diamond cubic Si, Ge at a substitutional site complexed with Se at a substitutional site (Ge_{Si}–Se_{Si}), charge +1, spin 1/2, about C3v symmetry, nucleus: Si with 4 Si at 2.35 to 2.36 Å, 5.78 Å from the atom with the most spin, mean of 3 alike by r2SCAN on HSE06 geometries (remark: probably depends on the cell's size) => net spin on the atom (in its Voronoi cell) 0.008 electrons
amorphous 2:1:3 indium-gallium-zinc oxide, Zn atom (with a share of the trapped electrons; neighbours O at 1.95 and 2.01 Å; nearest metal Zn at 2.43 Å; 1.57 Å from the defect) at an O vacancy (charge 0; the missing O was bonded to 1 In, 1 Ga and 2 Zn; nearest metals Zn at 1.6 Å, Zn at 1.6 Å, In at 2.0 Å, Ga at 2.3 Å and Zn at 3.3 Å) by r2SCAN (remark: not checked against measurements; a learned potential made the glass; with the core hole its sign may differ) => initial-state Zn 1s binding-energy shift (relative to its element's mean in the defect-free film) 1.05 eV, initial-state Zn 1s binding-energy shift (relative to the same atom without the defect) 1.40 eV
HfO2 (Pca21, orthorhombic), N-on-O substitution (N_{O}), 4-fold Hf-coordinated O site, mean distance 2.18 Å, total magnetic moment 1 μB for q = 0 and 0 μB for q = -1, metastable configuration for q = 0 by HSE06 (remark: such barriers missed their lab check, and real ones can be far lower) => classical capture barrier from the configuration-coordinate curves (electron capture at charge 0) 1.98 eV, Marcus capture barrier (electron capture at charge 0) 2.19 eV, Marcus capture barrier (hole capture at charge -1) 0.03 eV
indium gallium oxide (amorphous, 1 In per 5 Ga), Ga atom (neighbours O at 1.89, 1.90, 1.94, 2.03, 2.14 and 2.35 Å; nearest metal Ga at 2.84 Å; 2.49 Å from the defect) at interstitial H (charge +1; as a hydroxyl; nearest metals Ga at 2.3 Å, Ga at 2.5 Å, Ga at 2.5 Å, Ga at 2.7 Å and Ga at 3.2 Å) by HSE06 ΔSCF on r2SCAN geometries (remark: not checked against measurements; a learned potential made the glass; without the cell's charged background, about 0.2 eV higher per unit of positive charge) => core-level Ga 2p binding-energy shift (relative to its element's mean in the defect-free film) 0.25 eV
α-cristobalite SiO2(101) with 4.9 single silanols per nm², band of the Hf-N stretch of N bonded to two C and Hf (mixed with the torsion of CH3 bonded to C; one mode per cell) at the reacting site after the step O-H* + Hf(NEt2)4 → O-Hf(NEt2)3* + HNEt2, 1.6 nm² cell by PBEsol (remark: such values missed their lab check in r2SCAN+rVV10; the product may have lower forms; less sure, as it couples to atoms that were held) => harmonic wavenumber 305 cm-1
vitreous Zn2SiO4, reaction Zn-O + H2 → Zn-H + H-O of one molecule with one Zn-O bond, one 2.01 Å bond taken as a low-product site, its attacked Zn bound to 5 O and its leaving O bound to 1 Si and 2 Zn at 95° and 140° to the bond by rev-vdW-DF2 on r2SCAN+rVV10 geometries (remark: the same calculation in r2SCAN+rVV10 missed its lab check on reaction energies; a learned potential made the glass; other bonds change too; the search is unsure in glasses with a metal; reducing the cations instead may be far more favourable) => reaction energy (from the free gas and the empty glass, negative if favourable) -0.64 eV
Ru (P63/mmc, hexagonal), ordered alloy formed by replacing 1 out of every 16 Ru atoms with V, charge-neutral Ru15V cell with P-6m2 symmetry, under [0001] uniaxial tensile stress, remaining stresses zero by PBEsol => true tensile stress (at 11.2% tensile strain) 44.3 GPa, true tensile stress (at 12.5% tensile strain) 43.6 GPa, true tensile stress (at 13.8% tensile strain) 43.1 GPa, true tensile stress (at 15% tensile strain) 41.9 GPa
gas-phase dissociative electron attachment e⁻ + V(NtBu)Br3 → VBr3 + NtBu⁻ by ωB97M-V//ωB97X-D3(BJ) (remark: not checked against measurements; the double hybrid and the other functionals disagree) => thermochemical threshold energy at 0 K 3.23 eV
polar o-phase (Pca21) Hf0.5Zr0.5O2 (001) layer between two grounded Si-terminated CoSi2 (001) contacts, 8 cation planes thick, ordered alloy, fluorite-type CoSi2 strained to fit the film, abrupt single-domain model, polarization counted from cubic fluorite, with 1/2 O added and 1/2 H added for each outermost cation at its top interface by PBEsol on r2SCAN+rVV10 geometries (remark: not checked against measurements; the electrode is strained by up to 5.1%; an electrode reconstructed; electrons in the film probably pin an interface's barrier; such voltages were far off in lab checks, mostly with the wrong sign) => built-in voltage (top electron barrier minus bottom, at zero displacement field) -0.07 V
reaction of Ta(NH2)3I2 with NH3 to form Ta(NH2)4I and HI in the gas phase by PW6B95-D3(BJ)//ωB97X-D3(BJ) (remark: the same calculation in ωB97M-V missed its lab check on activation energies; the saddle lies below the separated products) => activation enthalpy at 298 K (from separated reactants, singlet path) 32.8 kJ/mol
2H-AlN, Ge-on-Al substitution complexed with a missing N atom (Ge_{Al}–v_{N}), charge -1, spin 1/2, about Cs symmetry, nucleus: Al with 4 N at 1.89 to 1.90 Å, 3.27 Å from the atom with the most spin, mean of 2 alike by r2SCAN on HSE06 geometries (remark: this charge is never the stable one; the isotropic part lacks core polarization) => isotropic ²⁷Al hyperfine coupling a 18.8 MHz, axial ²⁷Al hyperfine coupling b (A∥ = a + 2b) 1.24 MHz
ZB ZnS(110) with H2S at one per top Zn site, one in three dissociated to SH and H, etch step *Zn + *SH + HF(g) + H2O(g) → *Zn-F + H2O(g) + H2S(g) (HF turning SH into H2S, with H2O as the proton's relay), 1.22 nm² supercell by ωB97M-V//r2SCAN+rVV10 (remark: not checked against measurements; a lower path may exist; the product is barely a minimum; the reference surface relaxed to a lower form) => reverse barrier (from the adsorbed products) 0.03 eV
boron in place of carbon close to where SiO2 meets the polar surfaces of the 4H polytype of SiC, 3.8 Å deep in 4H-SiC, interface 1, Si-face (0001) 4H-SiC/SiO2 by HISS (remark: one site in one model; the same calculation in HSE06 missed its lab check) => transition level above valence band of 4H-SiC (+1/0) 0.17 eV, transition level above valence band of 4H-SiC (0/-1) 0.85 eV
thermal ALD of Pt on Pt(111) from Pt(CH2CHCH2)2, then CH3CH2I, then H2, doses: 10 Pa for 2 s then 100 Pa for 10 s then 100 Pa for 10 s, with 5 s purges by a mean-field microkinetic model on rev-vdW-DF2 (worse than guessing on published processes) (remark: this model missed its lab check; the precursor already loosens a ligand as it lands; the model has no sink for the precursor's carbon, so any that stays limits growth; no sign that the precursor is stable; the precursor may go on decomposing, so the real window may end far lower; the film may be impure; by-products leave only because the model's crowding weakens their binding; near this end, growth that counts as self-limited may still rise with the dose) => highest temperature of the ALD window (scanned from 50 to 400 °C) 325 °C
4H-SiC(000-1) surface with every top C atom bearing one H, once 12.2 O/nm² have been adsorbed, reaction O(g) → O(surface), 0.98 nm² supercell by r2SCAN+rVV10 (remark: this method missed its lab check on metals; a rebuilt layer, which a real surface needn't reach; on the hexagonally stacked one of this polytype's two terraces) => mean reaction energy (from zero up to this coverage) -6.08 eV
H transfer to the surface (SiH3N(CH3)2* → SiH2N(CH3)2* + H*) on the Si-terminated (112) slab of tetragonal WSi2 with a preadsorbed F layer of 14.5 atoms nm⁻², supercell area of 1.24 nm² by RPBE//rev-vdW-DF2 (remark: the layer has a lower arrangement that the search missed; the surface itself rearranges; the layer rearranges into a higher form than its reference, and a lower one may exist; may include a further rebuilding of the surface; any barrier to entering the layer is left out) => energy of the transition state relative to the gas-phase reactant 2.16 eV
amorphous In-Ga-Zn oxide (In:Ga:Zn = 3:2:1), Ga atom (bonded to 5 O at 1.92 to 1.95 Å), defect-free, quenched sample 3 by r2SCAN (remark: such values missed their lab check; a learned potential made the glass) => quadrupole coupling C_Q of ⁷¹Ga 12.9 MHz, field-gradient asymmetry η 0.87
reaction Ni(CH2CHCH2)(Cp)* → Ni(CH2CCH2)(Cp)* + H* on Ni-terminated δ-Ni2Si(100) (axes b < a < c) precovered with 4.8 I per nm², supercell area of 1.05 nm² by RPBE//rev-vdW-DF2 (remark: the barrier may be too high, as the path starts above the reactants' lowest state; the layer rearranges into a higher form than its reference, and a lower one may exist; a lower path may have been missed; any barrier to entering the layer is left out) => energy of the transition state relative to the gas-phase reactant 1.98 eV
β-Si3N4(0001) covered with NH2 (6.0 nm⁻²) and NH (6.0 nm⁻²), loss peak (mostly the scissor of NH2 bonded to Si) in the infrared difference spectrum (after less before, reacting groups only, field normal to the surface, 20 cm-1 line width) of the step N-H* + N-Hf(NH2)3* → (N)2Hf(NH2)2* + NH3 (earlier: HfCl4 binds at N-H and loses Cl as HCl, then NH3 replaces the grafted group's Cl with NH2, releasing HCl (three times)), 1.5 nm² surface cell by r2SCAN+rVV10 (remark: such values missed their lab check in r2SCAN+rVV10; the product may have lower forms) => harmonic wavenumber 1576 cm-1
diamond-cubic Ge, Ga at a substitutional site complexed with a lattice vacancy (Ga_{Ge}–v_{Ge}), at the measured lattice, charge -3, atom: Ga with 3 Ge at 2.42 to 2.43 Å, part of the defect by r2SCAN ΔSCF (remark: such values missed their lab check, which had only other elements; one k-point can split like atoms by about 0.3 eV) => initial-state part of the Ga 2p shift (relative to Ga on Ge's site at charge -1) 0.26 eV
amorphous In-Zn oxide (In:Zn = 1:3), Zn atom (bonded to 4 O; 3.24 Å from the defect) at an O vacancy with one H 2.4 Å away (charge -1; as H on metal; the missing O was bonded to 1 In and 3 Zn; the metals nearest to the vacant site are In at 1.7 Å, Zn at 1.8 Å, Zn at 2.0 Å, Zn at 2.3 Å and In at 3.3 Å) by r2SCAN (remark: not checked against measurements; a learned potential made the glass; it may ionize in a larger cell; metals trap two of the electrons, and in HSE06 such forms are almost never as stable as charge +1; without the cell's charged background, about 0.2 eV higher per unit of positive charge; with the core hole its sign may differ) => initial-state Zn 1s binding-energy shift (relative to its element's mean in the defect-free film) -0.26 eV, initial-state Zn 1s binding-energy shift (relative to the same atom without the defect) -0.03 eV
tetragonal (P42/nmc) HfO2 with Sr on 6.25% of the cation sites and Mo on 6.25% of the cation sites, stress-free, one quasi-random Hf28Sr2Mo2O64 cell by r2SCAN+rVV10 (remark: this method missed its lab check; the tetragonal cell is distorted, and is tetragonal only on average) => energy relative to the polar Pca21 phase -7.0 meV per formula unit
amorphous 1:1:4 indium-gallium-zinc oxide, Zn atom (neighbours O at 1.92, 2.02 and 2.14 Å; H at 1.60 Å; nearest metal Zn at 2.99 Å; 1.6 Å from the defect) at an O vacancy holding one H (charge 0; as H on metal; the missing O was bonded to 1 Ga and 2 Zn; nearest metals Zn at 1.7 Å, Ga at 1.8 Å, Zn at 2.1 Å, Zn at 3.1 Å and Zn at 3.2 Å) by r2SCAN (remark: a learned potential made the glass; it may ionize in a larger cell; this form is never the stable one in HSE06) => net s spin on the atom (in its PAW sphere) 0.009 electrons, net p spin on the atom (in its PAW sphere) 0.014 electrons, net d spin on the atom (in its PAW sphere) 0.008 electrons
O vacancy with added H near the interface of SiO2 on the polar faces of GaN, 2.5 Å from the Ga-face GaN (0001) interface (interface 1) into the amorphous SiO2 by r2SCAN (remark: one site in one model; the passivant doesn't stay bonded at the defect; not checked against measurements) => binding energy (positive if bound) relative to interstitial H 3.9 Å into the amorphous SiO2 (Fermi level at mid-gap of GaN) -0.28 eV, binding energy (positive if bound) relative to interstitial H 3.9 Å into the amorphous SiO2 (Fermi level at the CBM of GaN) 0.44 eV